{"compound": "PdCu2Al", "space_group": "P4/mmm, tetragonal", "method": "DFT (PBEsol)", "density of states within about 0.2 eV of the Fermi level [states/eV per atom]": 0.395, "mean Fermi velocity [10⁵ m/s]": 6.595, "shear modulus (Hill average) [GPa]": 58.95, "Young's modulus (Hill average) [GPa]": 158.2, "elastic constant C11 [GPa]": 208.8, "elastic constant C12 [GPa]": 156.6}
{"compound": "YHfPt4Ge2", "space_group": "P-6m2", "method": "PET-OMat-S (machine-learned potential)", "elastic constant C44 [GPa]": 59.15, "Poisson's ratio (Hill average)": 0.350, "longitudinal speed of sound in a polycrystal [km/s]": 4.066, "transverse speed of sound in a polycrystal [km/s]": 1.955, "elastic Debye temperature [K]": 248.7}
{"compound": "LuZr3In2", "space_group": "P-3m1, trigonal", "system": "lattice parameters set to HfZr3In2 values", "method": "DFT (r2SCAN)", "theoretical band gap [eV]": 0.00}
{"compound": "Lu2PbBr2", "space_group": "R-3m, rhombohedral", "method": "r2SCAN+D3(BJ)", "density [g/cm³]": 7.972, "mean distance to the nearest neighbour [Å]": 2.939, "lattice constant a [Å]": 4.207, "lattice constant c [Å]": 29.23, "mean distance from the Br site to its 3 nearest neighbours [Å]": 2.934}
{"compound": "KNa2AuSe2", "space_group": "Pnnm, orthorhombic", "method": "DFT (r2SCAN)", "lowest optical phonon at the zone centre (negative if imaginary) [cm⁻¹]": 37.35, "mean electronic relative permittivity": 4.259, "long-wavelength refractive index (mean over directions)": 2.064}
{"compound": "PbBi2SnO6", "space_group": "R3, rhombohedral", "method": "DFT-LDA", "remark": "doubtful: the cell is unstable against strain in DFT", "shear modulus (Hill average) [GPa]": 14.06, "Young's modulus (Hill average) [GPa]": 40.14, "elastic constant C11 [GPa]": 159.8, "elastic constant C12 [GPa]": 142.2, "elastic constant C13 [GPa]": 72.90, "elastic constant C33 [GPa]": 75.44}
{"compound": "CsLiZnO2", "space_group": "I-4m2", "method": "DFT (r2SCAN)", "lowest optical phonon at the zone centre (negative if imaginary) [cm⁻¹]": 50.11, "mean lattice thermal conductivity at 300 K [W/(m K)]": 5.068, "lattice thermal conductivity across the c axis at 300 K [W/(m K)]": 6.722, "lattice thermal conductivity along the c axis at 300 K [W/(m K)]": 1.761, "mean lattice thermal conductivity at 300 K with a single isotope of each element [W/(m K)]": 5.134}
{"compound": "CdI2-type HfS2", "method": "B3PW91", "theoretical smallest direct gap [eV]": 3.243}
{"compound": "Ba2AgAuSb2", "space_group": "Pc, monoclinic", "system": "[100] axis strained by +1%, remaining dimensions unchanged", "method": "SevenNet-0 (machine-learned potential)", "energy relative to the unstrained cell [meV/atom]": 0.519, "uniaxial stress, positive in tension [GPa]": 0.502}
{"compound": "Ag2AuTlTiTe4", "space_group": "P-42m, tetragonal", "method": "optB88-vdW", "lowest optical phonon at the zone centre (negative if imaginary) [cm⁻¹]": 13.08}
{"compound": "cubic SrTiO3", "space_group": "Pm-3m", "method": "DFT (PBEsol)", "remark": "doubtful: two programs disagree under PBEsol", "lowest optical phonon at the zone centre (negative if imaginary) [cm⁻¹]": -74.46}
{"compound": "Li2ZnSnS4", "space_group": "I-42m, tetragonal", "method": "vdW-DF-C09", "electron effective mass [electron masses]": 0.26}